DFT results

Within PBEsol+DMFT, GaRu₃ [Fm-3m] (at the lattice parameters of Co₃Ga) is found to have a largest long-lived d-shell local moment in the paramagnetic state of 0.491 μB, a largest instantaneous d-electron local moment of 1.615 μB and a ratio of the quasiparticle effective mass to the band mass of 1.487.
MnGe₂ [I4/mmm] was studied in PBEsol+DMFT, where its largest long-lived d-shell local moment in the paramagnetic state equals 1.233 μB, its largest instantaneous d-electron local moment equals 2.218 μB and its ratio of the quasiparticle effective mass to the band mass equals 3.541.
RuFeP2 [P21/m] (+1% biaxial strain in the (001) plane) was studied in PBEsol+DMFT, where its largest long-lived d-shell local moment in the paramagnetic state equals 0.302 μB, its largest instantaneous d-electron local moment equals 1.650 μB and its ratio of the quasiparticle effective mass to the band mass equals 1.409.
Within PBEsol+DMFT, Pd₆FeHf [P4/mmm] (-0.8% isotropic strain within the (001) plane) is found to have a largest long-lived d-shell local moment in the paramagnetic state of 3.008 μB and a largest instantaneous d-electron local moment of 3.109 μB.
Within PBEsol+DMFT, Ti2GaC MAX phase [P63/mmc] (-1.5% biaxial strain in the (11-20) plane) is found to have a largest long-lived d-shell local moment in the paramagnetic state of 0.051 μB, a largest instantaneous d-electron local moment of 1.550 μB and a ratio of the quasiparticle effective mass to the band mass of 1.105.
Ti3Te4 [R-3] (-2% biaxial strain in the (0001) plane) was studied in PBEsol+DMFT, where its largest long-lived d-shell local moment in the paramagnetic state equals 0.286 μB and its largest instantaneous d-electron local moment equals 1.625 μB.
MgTiBr6 [R-3] was studied in PBEsol+DMFT, where its largest long-lived d-shell local moment in the paramagnetic state equals 0.000 μB and its largest instantaneous d-electron local moment equals 1.348 μB.
Within PBEsol+DMFT, perovskite manganese metatitanate (remark: not the ground state) is found to have a largest long-lived d-shell local moment in the paramagnetic state of 4.833 μB and a largest instantaneous d-electron local moment of 4.850 μB.
Sc2MnCuSn4 [Amm2] was studied in PBEsol+DMFT, where its largest long-lived d-shell local moment in the paramagnetic state equals 2.206 μB and its largest instantaneous d-electron local moment equals 2.743 μB.
Cs2NiBr5 [P4/mmm] was studied in PBEsol+DMFT, where its largest long-lived d-shell local moment in the paramagnetic state equals 0.888 μB, its largest instantaneous d-electron local moment equals 1.439 μB and its ratio of the quasiparticle effective mass to the band mass equals 2.854.
Within PBEsol+DMFT, MnAl12 [Im-3] (-0.75% biaxial strain in the (001) plane) is found to have a largest long-lived d-shell local moment in the paramagnetic state of 0.194 μB, a largest instantaneous d-electron local moment of 1.933 μB and a ratio of the quasiparticle effective mass to the band mass of 1.082.
Within PBEsol+DMFT, AlTi₄N₄ [I4/m] is found to have a largest long-lived d-shell local moment in the paramagnetic state of 0.108 μB, a largest instantaneous d-electron local moment of 1.482 μB and a ratio of the quasiparticle effective mass to the band mass of 1.191.
Within PBEsol+DMFT, HfTiCN [R3m] is found to have a largest long-lived d-shell local moment in the paramagnetic state of 0.087 μB, a largest instantaneous d-electron local moment of 1.478 μB and a ratio of the quasiparticle effective mass to the band mass of 1.097.
Pt₄Mo [I4/mmm] was studied in PBEsol+DMFT, where its largest long-lived d-shell local moment in the paramagnetic state equals 0.135 μB, its largest instantaneous d-electron local moment equals 1.774 μB and its ratio of the quasiparticle effective mass to the band mass equals 1.037.
VMo₃S₈ [Pmm2] was studied in PBEsol+DMFT, where its largest long-lived d-shell local moment in the paramagnetic state equals 0.261 μB, its largest instantaneous d-electron local moment equals 1.788 μB and its ratio of the quasiparticle effective mass to the band mass equals 1.200.
Within PBEsol+DMFT, Al₂Ru₂Pr₂C [C2/m] is found to have a largest long-lived d-shell local moment in the paramagnetic state of 0.048 μB, a largest instantaneous d-electron local moment of 1.478 μB and a ratio of the quasiparticle effective mass to the band mass of 1.042.
Within PBEsol+DMFT, GaRu₈ [I4/mmm] is found to have a largest long-lived d-shell local moment in the paramagnetic state of 0.123 μB, a largest instantaneous d-electron local moment of 1.588 μB and a ratio of the quasiparticle effective mass to the band mass of 1.211.
Within PBEsol+DMFT, titanium(III) phosphide [I4₁md] is found to have a largest long-lived d-shell local moment in the paramagnetic state of 0.236 μB, a largest instantaneous d-electron local moment of 1.610 μB and a ratio of the quasiparticle effective mass to the band mass of 1.218.
Within PBEsol+DMFT, AlPtCoTi [F-43m] (+1.2% [001] uniaxial strain) is found to have a largest long-lived d-shell local moment in the paramagnetic state of 1.121 μB and a largest instantaneous d-electron local moment of 1.611 μB.
Ga₂PdF₈ [C2/m] (pressure: 4 GPa) was studied in PBEsol+DMFT, where its largest long-lived d-shell local moment in the paramagnetic state equals 1.877 μB and its largest instantaneous d-electron local moment equals 1.907 μB.
Within PBEsol+DMFT, Zr2IrCo [R-3m] (+2.25% shear strain between [110] and [001]) is found to have a largest long-lived d-shell local moment in the paramagnetic state of 0.711 μB, a largest instantaneous d-electron local moment of 1.524 μB and a ratio of the quasiparticle effective mass to the band mass of 1.695.
Within PBEsol+DMFT, CoAu7Si2 [I4/mmm] (on the lattice of CoPt7Si2) is found to have a largest long-lived d-shell local moment in the paramagnetic state of 1.835 μB and a largest instantaneous d-electron local moment of 1.933 μB.
GeTiSe₃ [R-3] (pressure: 4.5 GPa) was studied in PBEsol+DMFT, where its largest long-lived d-shell local moment in the paramagnetic state equals 0.355 μB, its largest instantaneous d-electron local moment equals 1.555 μB and its ratio of the quasiparticle effective mass to the band mass equals 1.379.
Within PBEsol+DMFT, Mn₂TiTe₆ [C2/m] (under +3% shear between [010] and [001]) is found to have a largest long-lived d-shell local moment in the paramagnetic state of 2.902 μB and a largest instantaneous d-electron local moment of 3.179 μB.
Within PBEsol+DMFT, CuNiCo₅ [I4mm] is found to have a largest long-lived d-shell local moment in the paramagnetic state of 1.070 μB, a largest instantaneous d-electron local moment of 1.661 μB and a ratio of the quasiparticle effective mass to the band mass of 2.366.
Within PBEsol+DMFT, V₃CaO₈ [P2₁/m] is found to have a largest long-lived d-shell local moment in the paramagnetic state of 0.922 μB and a largest instantaneous d-electron local moment of 1.593 μB.
Within PBEsol+DMFT, Sc2MnCuGe4 [Amm2] is found to have a largest long-lived d-shell local moment in the paramagnetic state of 1.142 μB, a largest instantaneous d-electron local moment of 2.202 μB and a ratio of the quasiparticle effective mass to the band mass of 1.749.
Within PBEsol+DMFT, PbCoRh₂ [I4/mmm] (under +3% shear between [001] and [100]) is found to have a largest long-lived d-shell local moment in the paramagnetic state of 1.842 μB and a largest instantaneous d-electron local moment of 1.981 μB.
1T-VTe2 [P-3m1] was studied in PBEsol+DMFT, where its largest long-lived d-shell local moment in the paramagnetic state equals 0.932 μB, its largest instantaneous d-electron local moment equals 2.118 μB and its ratio of the quasiparticle effective mass to the band mass equals 1.893.
CuCo₄Ta [F-43m] (+4.5% isotropic strain within the (001) plane) was studied in PBEsol+DMFT, where its largest long-lived d-shell local moment in the paramagnetic state equals 0.420 μB, its largest instantaneous d-electron local moment equals 1.492 μB and its ratio of the quasiparticle effective mass to the band mass equals 1.709.
Pd₂Rh₂Co [I4/mmm] (at the lattice parameters of CoPt₂Pd₂) was studied in PBEsol+DMFT, where its largest long-lived d-shell local moment in the paramagnetic state equals 1.265 μB, its largest instantaneous d-electron local moment equals 1.856 μB and its ratio of the quasiparticle effective mass to the band mass equals 2.074.
Ga₄CuMnSc₂ [Amm2] was studied in PBEsol+DMFT, where its largest long-lived d-shell local moment in the paramagnetic state equals 2.428 μB and its largest instantaneous d-electron local moment equals 2.884 μB.